Simulation summary

ordered Ga0.75Al0.25As [I222, orthorhombic], neutral Al vacancy defect (Vac_Al), in-plane strain: +0.5% biaxial, plane: (100), cell size: 32 atoms, μ_i = μ_i(pure element) by optB88-vdW (remark: doubtful: it includes the strain energy of another functional's geometry) → formation energy 3.25 eV
ScZrCu2 [P4/mmm, tetragonal], neutral Sc-on-Cu antisite (Sc_Cu), 32-site supercell, all Δμ = 0 relative to the elemental phases by PET-OMat-S (machine-learned potential) → formation energy 1.33 eV
ordered Mg0.4Zn0.6O [R3m, rhombohedral], neutral O vacancy defect (Vac_O) (site 4 of 5), 30-site supercell, all Δμ = 0 relative to the elemental phases by PW91 (remark: doubtful: it includes the strain energy of another functional's geometry) → formation energy 4.57 eV
InAlPSb [R3m, rhombohedral], neutral Sb vacancy defect (Vac_Sb), 28-site supercell, all Δμ = 0 relative to the elemental phases by PET-MAD-S 1.6 (machine-learned potential) → formation energy -0.09 eV
ordered Sn0.5Ge0.5O2 [P-3m1, trigonal], neutral H interstitial defect (H_i), 24-site supercell, all Δμ = 0 relative to the elemental phases by rVV10 → formation energy -0.23 eV
Li2Mg3As2S [P4/mmm, tetragonal], neutral As vacancy defect (Vac_As), 32-site supercell, all Δμ = 0 relative to the elemental phases by PET-OMat-S (machine-learned potential) → formation energy 1.78 eV
ordered Hf0.5Zr0.5S2 [P-3m1, trigonal], neutral S vacancy defect (Vac_S) (site 4 of 4), 36-site supercell, all Δμ = 0 relative to the elemental phases by DFT (LDA) (remark: doubtful: it includes the strain energy of another functional's geometry) → formation energy 3.76 eV
YSc4Al2N7 [Cm], neutral Y-on-Sc antisite (site 2 of 4), 42-atom cell, from the pure elements by DFT-PBE (remark: doubtful: it includes the strain energy of another functional's geometry) → formation energy 0.87 eV
LiAlH4 [I41/a], neutral Li vacancy, 60-atom cell, from the pure elements by DFT-PBEsol → formation energy 3.56 eV
InGa2AlO6 [R3], neutral Ga-on-Al antisite, 40-atom cell, from the pure elements by PET-OMAD-S+D3(BJ) (machine-learned potential) → formation energy 2.86 eV
LaTeCl [Pnma], neutral La vacancy, 24-atom cell, from the pure elements by SevenNet-l3i5 (machine-learned potential) → formation energy 5.33 eV
Cu2Ga2SSe3 [C2, monoclinic], neutral Se vacancy defect (Vac_Se) (site 1 of 2), 32-site supercell, all Δμ = 0 relative to the elemental phases by PET-OMAD-S (machine-learned potential) → formation energy 2.38 eV
Nb3S4 [P6_3/m, hexagonal], neutral S vacancy defect (Vac_S) (6-fold site), S-rich limit, 28-atom supercell by DFT-PBEsol → formation energy 3.44 eV
HfZrGe2O8 [I-4, tetragonal], neutral Zr-on-Ge antisite (Zr_Ge) (site 2 of 2), 24-site supercell, all Δμ = 0 relative to the elemental phases by DFT-PBE (remark: doubtful: it includes the strain energy of another functional's geometry) → formation energy -4.57 eV
ZrSiC2 [P3m1, trigonal], neutral C vacancy defect (Vac_C) (next to 1 Si and 3 Zr), 32-site supercell, all Δμ = 0 relative to the elemental phases by DFT-r2SCAN → formation energy 1.47 eV
Mg2SnGeO6 [R3, rhombohedral], neutral Mg vacancy defect (Vac_Mg) (site 1 of 2), 40-site supercell, all Δμ = 0 relative to the elemental phases by PET-OMat-S+D3(BJ) (machine-learned potential) → formation energy 8.86 eV